PtPdSi4 (space group R-3m), (11-20) surface, 8.2 Å film by HSE06 => mean density of states in a window of roughly ±0.2 eV centred on EF 0.149 states/eV per atom
(101)-oriented Y3AgZn2 surface (space group P4/mmm, No. 123), 13.4 Å thick layer by MS-B86bl => mean density of states in a window of roughly ±0.2 eV centred on EF 0.875 states/eV per atom